First-principles data

BaLaAu2Zn [Pmmn]; DFT-r2SCAN; bulk elastic modulus: 50 GPa
hafnium tantalum nitride Hf5Ta2N10 [C2/m, No. 12]; DFT-r2SCAN; bulk elastic modulus: 142 GPa
lithium copper aluminum sulfide LiCuAl2S4 [Pmn21, No. 31]; DFT-r2SCAN; bulk elastic modulus: 66 GPa
sodium manganese silicide NaMn3Si3 [P63/m, No. 176]; DFT-r2SCAN; bulk elastic modulus: 79 GPa
CsHfV12Sn7Sb7 [P-6m2, No. 187]; r2SCAN+rVV10; bulk elastic modulus: 57 GPa
zirconium niobium carbide ZrNbC2 [R-3m, No. 166]; DFT-r2SCAN; bulk elastic modulus: 271 GPa
Y-Ni-Al compound Y2NiAl8 [P4/mmm, No. 123]; DFT-r2SCAN; bulk elastic modulus: 91 GPa
brownmillerite C2A; DFT-r2SCAN; bulk elastic modulus: 155 GPa